Computed values

According to DD-RSH-CAM, the Ti<sub>i</sub> defect in α-GeTe (remark: a lower state may be missing; spin-orbit coupling matters here, and is left out; a less sure level; may be too deep; less sure for a partly filled d or f shell; a charge may not be stable; this method missed its lab check) has a transition level above valence band (+2/+1) of 0.46 eV, a transition level below conduction band (+2/+1) of 0.08 eV, a transition level above valence band (+1/0) of 0.50 eV and a transition level below conduction band (+1/0) of 0.04 eV.
At the B2GP-PLYP-D3(BJ)//ωB97X-D3(BJ) level, the electron-induced heterolytic dissociation Si<sub>2</sub>H<sub>3</sub> → SiH<sub>2</sub>⁻ + SiH⁺ in the gas phase (parent molecule: disilenyl radical) (remark: not checked against measurements) shows a thermochemical threshold energy at 0 K of 9.30 eV.